Simulation summary

1. K4Sc14S21 (C2/m), (001) surface: PBEsol E_surf 0.3 J m⁻²
2. As4Be2SiSn (Pc, #7), (0 1 0) surface plane: r2SCAN E_surf 0.7 J m⁻²
3. CaHf7O15 (P1, #1), (1 0 1) surface plane: r2SCAN E_surf 1.0 J m⁻²
4. B2 AuMg (Pm-3m, #221), (1 1 1) surface plane: r2SCAN E_surf 1.1 J m⁻²
5. Cs4TeO5 (I4), (100) surface: r2SCAN+rVV10 E_surf 0.5 J m⁻²
6. SrBeGeO4 (Cc), (11-1) surface: r2SCAN E_surf 1.3 J m⁻²
7. PdPr2Sn6 (Cmmm, #65), (1 7 0) surface plane: r2SCAN E_surf 0.9 J m⁻²
8. Cs6OSn (R3m, #160), (01-15) surface plane: r2SCAN+rVV10 E_surf 0.2 J m⁻²
9. zincblende gallium(III) arsenide, (3 1 1) surface plane: r2SCAN+rVV10 E_surf 1.0 J m⁻² [experiment: GaAs (F-43m): surface energy = 0.76 J/m² ((110) face, fracture surface energy)]
10. Ca2O8Zr3 (C2/m, #12), (1 1 1) surface plane: r2SCAN E_surf 0.9 J m⁻²
11. HfN2Zn (P3m1, #156), (01-11) surface plane: r2SCAN+rVV10 (remark: may be polar) E_surf 2.0 J m⁻²
12. Pb3ZnTi4O12 (R3), (10-11) surface: r2SCAN E_surf 0.8 J m⁻²
13. C6LaSi (P2/m, #10), (0 0 1) surface plane: r2SCAN+D4 E_surf 0.2 J m⁻²
14. InLaPt4 (F-43m, #216), (1 0 0) surface plane: r2SCAN (remark: perhaps lowered by a distortion) E_surf 1.2 J m⁻²
15. Ca2Sc2InO2 (I4/mmm), (110) surface: r2SCAN E_surf 0.7 J m⁻²
16. F6GeYb (R-3, #148), (01-12) surface plane: r2SCAN (remark: perhaps lowered by a distortion) E_surf 0.3 J m⁻²
17. CuLu3Se7Si (P63, #173), (10-11) surface plane: r2SCAN (remark: perhaps lowered by a distortion) E_surf 0.6 J m⁻²
18. ClF3Sn (I41/a, #88), (0 0 1) surface plane: r2SCAN E_surf 0.2 J m⁻²
19. Hf2Os10Sc5Ta3 (I4/mmm, #139), (1 0 1) surface plane: PBEsol E_surf 3.0 J m⁻²
20. Ruddlesden–Popper Ba3O7Sn2, (0 0 1) surface plane: r2SCAN E_surf 0.5 J m⁻²
21. As3B14P11 (P-4m2, #115), (1 0 0) surface plane: r2SCAN+rVV10 E_surf 2.2 J m⁻²
22. LaNiPb3 (Cmmm, #65), (0 1 0) surface plane, no spin: r2SCAN E_surf 0.6 J m⁻²
23. HLi11N4 (P63mc, #186), (0001) surface plane: r2SCAN E_surf 0.6 J m⁻²
24. CN4Zr5 (R-3m, #166), (10-17) surface plane: r2SCAN E_surf 1.9 J m⁻²